Simulation summary

| Crystal | Case | Functional | Remark | Solute binding energy relative to a substitutional site in bulk TiSi₂, negative if bound [eV] |
|---|---|---|---|---|
| TiSi₂ (Strukturbericht C54), (113) twin boundary, As on Si site | substituting for Si 3.5 Å from the boundary plane, one solute atom per 0.72 nm², with a the shortest axis and c the longest | DFT-r2SCAN | not checked against measurements | 0.09 |
| Sb substituting for Si at the coincidence interface of C54 TiSi2(001) with Si-terminated 3C-SiC(111) | substituting for Si 1.1 Å from the interface plane, one solute atom per 0.59 nm², matched at 3:7 surface cells, rotated by 10.7°, SiC strained by 1.6% and 1%, with a the shortest axis and c the longest | DFT-r2SCAN | not checked against measurements; an idealized interface, with no sites tried inside the SiC | 0.06 |
| Cl substituting for Ti at the metastable form of the coincidence interface of C54 TiSi2(001) with N-terminated TiN(111) | substituting for Ti 1.3 Å from the interface plane, one solute atom per 1.38 nm², matched at 7:19 surface cells, rotated by 4.2°, TiN strained by -3.1% and -3.6%, with a the shortest axis and c the longest | DFT-r2SCAN | not checked against measurements; an idealized interface, with no sites tried inside the TiN; the clean interface may be only metastable; the solute relaxes over 1 Å off that site | -2.10 |